Computed values

compound & system & method & remark & result \\
\hline
pristine copper (111) substrate & Ti atom (bonded to 4 O, and to Cu of the surface) of intact adsorbed Ti(OMe)4, surface coverage 1.14 nm⁻² & r2SCAN ΔSCF on r2SCAN+rVV10 geometries & not checked against measurements; less sure for a transition metal in a compound & core-level Ti 2p3/2 binding-energy shift (relative to Ti bonded to 4 O in gaseous Ti(OMe)4, after adding the adsorbate-free surface's work function) -1.59 eV; initial-state part of the Ti 2p3/2 shift (relative to Ti bonded to 4 O in gaseous Ti(OMe)4, after adding the adsorbate-free surface's work function) 1.73 eV; final-state (screening) part of the Ti 2p3/2 shift (relative to Ti bonded to 4 O in gaseous Ti(OMe)4, after adding the adsorbate-free surface's work function) -3.32 eV \\
(0001) face of beta-Si$_{3}$N$_{4}$ bearing 6.0 NH$_{2}$ and 6.0 NH species per square nanometre & Ti atom (in a molecule with no bond to the surface; bonded to 4 N) of intact adsorbed Ti(NMe2)4, surface coverage 0.67 nm⁻² & PBEsol ΔSCF on r2SCAN+rVV10 geometries & not checked against measurements; less sure for a transition metal in a compound & core-level Ti 2p3/2 binding-energy shift (relative to Ti bonded to 4 N in gaseous Ti(NMe2)4) -0.61 eV \\
bare rutile-phase TiO$_{2}$ (110) substrate & surface Ti atom (bonded to 5 O, and to N of the adsorbate; 0.9 Å below the adsorbate-free surface's top heavy atom) beside reacted Hf(NMe2)4 (split into C6H18HfN3 (on O and Ti) and C2H6N (on Ti)), surface coverage 0.87 nm⁻² & PBEsol ΔSCF on r2SCAN+rVV10 geometries & its lab check passed, but had no case like this; other products may be lower; less sure, as electrons probably drifted into a level that the hole pulls down; less sure for a transition metal in a compound & core-level Ti 2p3/2 binding-energy shift (relative to the substrate's own line) -0.27 eV \\
clean C54-TiSi$_{2}$(001) & surface Ti atom (bonded to H and 8 Si, and to Si of the adsorbate; level with the adsorbate-free surface's top heavy atom) beside intact adsorbed SiH2, surface coverage 0.64 nm⁻² & r2SCAN ΔSCF on r2SCAN+rVV10 geometries & its lab check passed, but had no case like this; the thin slab distorts; the surface is metastable, as it has a lower form & core-level Ti 2p3/2 binding-energy shift (relative to the substrate's own line) 0.41 eV; initial-state part of the Ti 2p3/2 shift (relative to the substrate's own line) 0.74 eV; final-state (screening) part of the Ti 2p3/2 shift (relative to the substrate's own line) -0.33 eV \\
pristine TiN (100) facet & surface Ti atom (bonded to 5 N, and to Cl of the adsorbate; 0.1 Å below the adsorbate-free surface's top heavy atom; one of 2 alike) beside intact adsorbed SiMe2Cl2, surface coverage 0.86 nm⁻² & RPBE ΔSCF on r2SCAN+rVV10 geometries & its lab check passed, but had no case like this; partly dissociated, with a bond stretched by over 18%; at best metastable, as a reacted form is lower & core-level Ti 2p3/2 binding-energy shift (relative to the substrate's own line) 0.05 eV \\
ZrO$_{2}$($\bar{1}$11) (monoclinic, hydroxylated, bridging OH at 4.5 nm⁻²) & Ti atom (in C6H18N3Ti; bonded to 3 N, and to 2 O of the surface) of the adsorbed product of the step O-H* + Ti(NMe2)4 → O-Ti(NMe2)3* + HNMe2, surface coverage 0.75 nm⁻² & PBEsol ΔSCF on r2SCAN+rVV10 geometries & not checked against measurements; the product may have lower forms; less sure for a transition metal in a compound & core-level Ti 2p3/2 binding-energy shift (relative to Ti bonded to 4 N in gaseous Ti(NMe2)4) 0.25 eV \\